Simulation summary

According to HISS, W substituting for Ga together with added H near the amorphous SiO$_2$/amorphous InGaZnO$_4$ interface (structural model 2) (a-InGaZnO$_4$ side of interface 1, d = 2.5 Å) (remark: one site in one model; a metastable level in HSE06; the glass itself may hold the carrier; the passivant doesn't stay bonded at the defect; includes a wider rearrangement of the stack; an unsure charge correction; its depth differs with its charge; the same calculation in HSE06 missed its lab check) has a trap energy E$_T$ − E$_V$ for the +3/+2 transition, with respect to the a-InGaZnO$_4$ valence band of 2.83 eV.
According to HISS, an O vacancy decorated with H and F near the interface of amorphous Al$_2$O$_3$ on amorphous InGaZnO$_4$ (a-Al$_2$O$_3$ side of interface 2, d = 0.4 Å) (remark: one site in one model; one charge is only metastable; includes a wider rearrangement of the stack; the same calculation in HSE06 missed its lab check) has a trap energy E$_T$ − E$_V$ for the +2/+1 transition, with respect to the a-InGaZnO$_4$ valence band of 4.37 eV and a trap energy E$_T$ − E$_V$ for the +2/0 transition, with respect to the a-InGaZnO$_4$ valence band of 3.65 eV.